Computed values

r2SCAN meta-GGA run on Ca₂Ni₂GeSi (P4mm) finished: colour CIELAB (L*) = 77, colour CIELAB (a*) = -7, colour CIELAB (b*) = 14, colour CIELAB (C*) = 16
HSE06 hybrid DFT run on CeInGa₂I₆ (R3) finished: sizes of the largest moments within atomic spheres (Ce) = 1.01 μB